First-principles data

* Au₆NbS₈Ta (space group P4̄m2, tetragonal): PBEsol C33 87.83 GPa, C44 15.45 GPa, maximum phonon frequency at Γ (simulation cell) 380.7 cm^-1, ν_VRH 0.282, longitudinal wave speed cL in a polycrystal 3.156 km/s, polycrystalline transverse sound velocity 1.737 km/s
* LaN₆Sc₅ (space group P3̄m1, trigonal): PBEsol C33 407.4 GPa, C44 132.2 GPa, ν_VRH 0.216, longitudinal wave speed cL in a polycrystal 8.465 km/s, polycrystalline transverse sound velocity 5.093 km/s, elastic-constant Debye temperature TD 730.2 K
* NRuZr (space group P4/nmm, tetragonal): HSE06 C33 473.9 GPa, C44 140.5 GPa, ν_VRH 0.246, longitudinal wave speed cL in a polycrystal 7.389 km/s, polycrystalline transverse sound velocity 4.291 km/s, elastic-constant Debye temperature TD 608.6 K
* SbY₂ (space group P4/nmm, tetragonal): PBEsol C33 156.2 GPa, C44 34.74 GPa, Drude ħω_p (rms average over x, y and z) 2.987 eV, in-plane Drude plasma frequency 3.496 eV, ωp ∥ c 1.524 eV, orientation-averaged ρλ product 19.77 10⁻¹⁶ Ω m²